Computed values

Within B2GP-PLYP-D3(BJ)//ωB97X-D3(BJ), the gas-phase dissociative electron attachment e⁻ + InMe(NMe3) → In(NMe3) + CH3⁻ (remark: not checked against measurements) is found to have a reaction threshold energy from thermochemistry at 0 K of 2.28 eV.
A C atom (bonded to O and Co; C-O 1.16 Å, C-Co 1.72 Å) of intact adsorbed dicobalt hexacarbonyl tert-butylacetylene on bare amorphous InGaZnO4 (coverage 0.86 per nm²) was studied in r2SCAN ΔSCF on r2SCAN+rVV10 geometries (remark: not checked against measurements; one small patch, and a learned potential made the glass; less sure, as electrons probably drifted into a level that the hole pulls down), where its core-level C 1s binding-energy shift (relative to C bonded to O and Co in gaseous CCTBA) equals -0.08 eV and its final-state (screening) part of the C 1s shift (relative to C bonded to O and Co in gaseous CCTBA) equals -1.30 eV.
The reaction N-H* + Ta(NMe2)5 → N-Ta(NMe2)4* + HNMe2 (Ta(NMe2)5 = pentakis(dimethylamido)tantalum) on a-Si3N4 surface bearing 4.3 NH2 groups and 4.3 NH groups per nm² (1.16 nm² supercell, gas pressure 10 Pa) was studied in transition-state theory on HSE06-D3(BJ)//r2SCAN+rVV10 (remark: r2SCAN+rVV10 missed its lab check on sticking probabilities; its edge-sharing tetrahedra may be unusually reactive; one patch of a glass that a learned potential made; the slab has a lower form), where its Arrhenius activation energy referenced to the adsorbed state at 250 °C equals 0.56 eV, its common logarithm of the forward reaction rate coefficient (per second, from the adsorbed state) at 250 °C equals 6.3, its log10 of the reverse rate constant in s⁻¹ at 250 °C equals 7.2 and its log10 of the probability of reaction per gas-surface collision at 250 °C equals -2.6.
Within PBEsol ΔSCF on r2SCAN+rVV10 geometries, a C atom (in C9H17HfN2; bonded to H, 2 C and Hf; one of 5 alike) of the adsorbed product of the step O-H* + HfCp(NMe2)3 → O-Hf(C5H5)(NMe2)2* + HNMe2 on (101) face of alpha-cristobalite SiO2 carrying 4.9 hydroxyls per square nanometre as single silanols (0.61 nm⁻² coverage) (remark: not checked against measurements; the product may have lower forms) is found to have a C 1s core-level shift (CLS) referenced to the C atom with H, 2 C and Hf neighbors in an isolated HfCp(NMe2)3 molecule of 0.32 eV.
the gas-phase ion-pair process e⁻ + TaCl4(OCH2CF3) → TaCl4⁺ + OCH2CF3⁻ + e⁻ was studied in ωB97M-V//ωB97X-D3(BJ) (remark: not checked against measurements), where its reaction threshold energy from thermochemistry at 0 K equals 8.72 eV.
Within CCSD(T)//ωB97X-D3(BJ), gaseous SeH(OEt) (name: ethoxohydridoselenium) (remark: not checked against measurements) is found to have a vertical ionization energy of 9.14 eV, an adiabatic electron affinity of 0.51 eV and an anion vertical electron detachment energy (VEDE) of 2.09 eV.
Within r2SCAN+rVV10, ZrO2, tetragonal, S.G. P42/nmc, cation sites 3.12% In and 3.12% Nb (relaxed lattice parameters and positions (zero stress), one Zr30InNbO64 SQS, no configurational averaging) is found to have an effective coordination number of In of 6.1, a mean bond length of indium atoms of 2.182 angstrom, an effective coordination number of Zr of 6.6, a mean bond length of zirconium atoms of 2.153 angstrom, an effective coordination number of Nb of 4.3 and a mean bond length of niobium atoms of 1.925 angstrom.
Within HSE06, wurtzite Ga0.75Sc0.25N containing 8.33 at.% aluminum relative to total cations (relaxed lattice parameters and positions (zero stress), one Ga32Sc12Al4N48 SQS, no configurational averaging) (remark: not checked against measurements) is found to have a stiffened longitudinal acoustic velocity along c of 7.55 km/s.
An O atom (neighbours Ga at 1.85 Å (which has 4 O), Ga at 1.86 Å (5 O), In at 2.23 Å (6 O)) in amorphous In-Ga-Zn oxide (In:Ga:Zn = 1:2:1) (defect-free, quenched sample 1) was studied in r2SCAN ΔSCF (remark: not checked against measurements; a learned potential made the glass), where its O 1s core-level binding energy shift relative to the O average in the defect-free film equals -0.21 eV.
Within r2SCAN+rVV10, polar orthorhombic (Pca21) HfO2 with Y on 12.5% of the cation sites and Ta on 12.5% of the cation sites (stress-free, one quasi-random Hf24Y4Ta4O64 cell, uniform polarization reversal through the tetragonal structure) is found to have a transition-state cell volume normalised by the number of cation sites of 33.65 Å^3 and a calculated VBM–CBM gap (at the transition state) of 4.3 eV.
an intermediate of the gas-phase ligand exchange Mo(N(CH3)2)4 + SiH2Cl2 → Mo(N(CH3)2)3Cl + SiH2ClN(CH3)2 (singlet, with both the old and the new bonds, off the path) was studied in ωB97M-V//ωB97X-D3(BJ) (remark: not checked against measurements), where its relative enthalpy at 298 K (vs. separated reactants) equals -27.7 kJ mol⁻¹.
The reaction Al-N + HF → Al-F + H-N of one molecule with one Al-N bond in a-AlN (at one representative 1.9 Å Al–N bond, attacked Al coordinated by 4 N, leaving N by 4 Al at 112°, 116° and 121° to that bond) was studied in r2SCAN+rVV10 (remark: a learned potential made the glass), where its calculated supercell bandgap at the Γ point prior to insertion of the molecule equals 2.92 eV.
P21/c-phase Hf0.5Zr0.5O2 with 12.5% of cation sites Y, 6.25% of cation sites Ge and 3.12% of O sites vacant to compensate charge (relaxed lattice parameters and positions (zero stress), one Hf13Zr13Y4Ge2O62 SQS, no configurational averaging) was studied in r2SCAN+rVV10, where its ⟨ε^S⟩, static relative permittivity equals 17.8, its ε_min^S (static, smallest principal value) equals 15.2, its middle eigenvalue of the static dielectric tensor at fixed strain equals 18.4 and its highest principal component of the static clamped-strain permittivity equals 19.6.
Within ωB97M-V//ωB97X-D3(BJ), the gas-phase dissociative electron attachment e⁻ + MgO → Mg + O⁻ (remark: not checked against measurements; spin-contaminated) is found to have a reaction threshold energy from thermochemistry at 0 K of 0.63 eV.
Within RPBE-D3//r2SCAN+rVV10, BH3 adsorbed on the clean α-Al2O3(0001) surface (non-dissociative adsorption, θ = 0.73 nm⁻²) (remark: not checked against measurements) is found to have an E_ads (vs. ½ B2H6) of -0.78 eV.
Within ωB97M-V//r2SCAN+rVV10, the reaction ZnBr* + F* + SiBr4(g) → ZnBr2* + SiFBr3(g) at a top Zn atom (originally bonded to 4 F and 1 O) on fluorinated wurtzite ZnO(10-10) with 11.9 F/nm² (surface unit cell of 1.34 nm²) (remark: not checked against measurements; a state may be metastable; the surface is metastable, as it has a lower form) is found to have a ΔE of ligand uptake of -1.08 eV.